DFT results

When CoNi3Si2 [P-6m2] is calculated with LDA, the electronic DOS in a window of about ±0.2 eV centered on the Fermi energy is 0.622 states/eV per atom.
When wolframite-type indium niobate is calculated with G0W0+BSE, the binding energy Eb of the lowest-energy direct exciton is 0.550 eV, the lowest dipole-allowed exciton energy is 4.875 eV, the energy at which optical absorption first reaches 10 per micrometre is 4.802 eV, the R at 589 nm is 15.14 % and the refractive index at a wavelength of 589 nm is 2.274.
When Al₅Ga₃N₈ [C222] is calculated with RPA@r2SCAN, the heat of formation is -0.9 eV/atom.
We ran MS-B86bl on GeRu₃ [Pm3̄m] and found that its computed energy gap is 0.0 eV.
We ran SCAN on Au3InSb2 [Cmcm] (+2% uniaxial strain along [100], other dimensions held) and found that its electronic DOS in a window of about ±0.4 eV centered on the Fermi energy is 0.349 states/eV per atom, its ΔE vs. the undeformed cell is 2.481 meV/atom and its σ (uniaxial, tension positive) is 1.977 GPa.
We ran PBEsol on F₆HgK₂ [Fm3̄m] and found that its electronic DOS in a window of about ±0.2 eV centered on the Fermi energy is 0.874 states/eV per atom.
We ran PBEsol on a two-dimensional structure of MoS₃SeW (uniaxially strained in-plane by -1%, normal to a shortest lattice vector) (remark: doubtful) and found that its CBM depth below vacuum is 4.2 eV.
We ran SCAN on a two-dimensional structure of Hg₆S₃Se₂Te (in-plane strain: +1.6%, biaxial) and found that its electron band mass is 0.22 m_0.
We ran PET-OMat-S (machine-learned potential) on BiNiPd₆ [P4/mmm] and found that its heat of formation is -0.1 eV/atom.
We ran r2SCAN on VCoGe [I4mm] and found that its K0 is 205 GPa.
When C₇H₅N₃S₆ [P1̄] is calculated with HSE06+D3, the volume per atom is 14 A^3/atom.
When AlMo₅TaTi [I4mm] is calculated with LDA, the computed energy gap is 0.0 eV.
When Au₃NaTe₄Zr [P4̄2m] (ε_biax = -2.4% in the (100) plane) is calculated with r2SCAN+SOC, the ΔE vs. the undeformed cell is 6.917 meV/atom and the average in-plane stress (σxx + σyy)/2 (tensile > 0) is -1.543 GPa.
We ran MACE-MPA-0 (machine-learned potential) on PdPtSi₂ [P2₁/m] (ε_biax = -1% in the (100) plane) and found that its ΔE vs. the undeformed cell is 2.587 meV/atom and its average in-plane stress (σxx + σyy)/2 (tensile > 0) is -2.824 GPa.
We ran rev-vdW-DF2 on β-V2O5 [P21/m] (+3% uniaxial strain along [010], other dimensions held) (remark: doubtful: the result may have an error that comes from the set-up or the analysis) and found that its electron band mass is 1.14 m_0.
We ran PET-OMAD-S (machine-learned potential) on LiNOV [Pmmn] and found that its K0 is 168 GPa.
When La₆Pb₂Sn [Amm2] is calculated with vdW-DF3-opt2, the computed energy gap is 0.0 eV.
We ran PBEsol on Fe₄GaTi₃ [P4/mmm] (ε_biax = +3% in the (001) plane) and found that its ΔE vs. the undeformed cell is 26.99 meV/atom and its average in-plane stress (σxx + σyy)/2 (tensile > 0) is 11.62 GPa.
When Pd4AuIn [C2/m] is calculated with MACE-MPA-0 (machine-learned potential), the volume per atom is 17 A^3/atom.
We ran r2SCAN on CoCu₃ [Cmcm] (magnetic configuration: parallel) (remark: doubtful) and found that its volume per atom is 11 A^3/atom.
We ran HSE06 on HfO₈Ti₂Zr [Pm] and found that its computed energy gap is 4.7 eV.
When Ag₃Ir₃Ru₂ [Pmm2] (in the unit cell of Ru₂Co₃Ag₃) is calculated with r2SCAN, the electronic DOS in a window of about ±0.2 eV centered on the Fermi energy is 1.133 states/eV per atom.
When BaH₄O₄P₂ [Ccce] is calculated with HSE06+D3(BJ), the computed energy gap is 6.5 eV.
We ran r2SCAN on BaGeHgSr [P4̄3m] (remark: doubtful) and found that its E − E(F4̄3m ordering) is 74.07 meV/atom.